Calculated properties

the reaction RuCl2(CO)* → RuCl2* + CO* on Al/Ru-terminated RuAl(110); optB88-vdW//rev-vdW-DF2 (remark: this method puts whole depositions too far uphill); reaction energy with each species adsorbed separately -0.24 eV
Ni(tmeda)Cl2* + Al(CH3)3* → Ni(tmeda)Cl* + Al(CH3)3Cl* on the Al-terminated Ni2Al3(10-11) surface, tmeda: tetramethylethylenediamine; rev-vdW-DF2 (remark: this method puts whole depositions too far uphill); reaction energy with each species adsorbed separately -0.29 eV
clean AlN(000-1)-2×2 with Al adatoms, reaction GeH4(g) → GeH3* + H* (dissociative adsorption; GeH3 goes to the Al adatom and H to the N rest atom) at an adatom and the nearest rest atom (bare Al and bare N), 1.00 nm² cell; RPBE//r2SCAN+rVV10 (remark: not checked against measurements; other bonds change too; the product isn't quite the equation's); E(product) − E(separated reactants) -1.72 eV
cyclo[C(CH3)CH(O)CHCHCH]* + O* → cyclo[C(CH3)CH(O)CHCCH]* + OH* on Ir(100); optB88-vdW//rev-vdW-DF2 (remark: not checked against measurements); reaction energy with each species adsorbed separately 0.33 eV